DFT results

compound & symmetry & method & ω_p,mid/ω_p,min \\
\hline
K2LuZn3Ge3 & #156 & DFT (r2SCAN) & 12.4 \\
La2Ge2Br & I41/amd & r²SCAN+rVV10 & 10.0 \\
KTiS2 & #194 & DFT (r2SCAN) & 6.1 \\
Na13Sn3Se2 & I4/mmm & DFT (r2SCAN) & 14.5 \\
LaCBr & #12 & DFT (r2SCAN) & 9.8 \\
Cs2Cd6As5 & Imm2 & DFT (r2SCAN) & 3.5 \\
Ca5Ga6As2 & R-3m & DFT (r2SCAN) & 5.6 \\
BaLaNi3As3O & #129 & DFT (r2SCAN) & 12.4 \\
Ra2Pt2I & #194 & r²SCAN+rVV10 & 6.0 \\